Calculated properties

HSE06 gives Nd$_{K}$ in scheelite-type potassium periodate (remark: further charges may be stable; 4f levels left out) a (+2/+1) defect level above the top of the valence band of 3.02 eV and a (+2/+1) defect level below the bottom of the conduction band of 1.42 eV.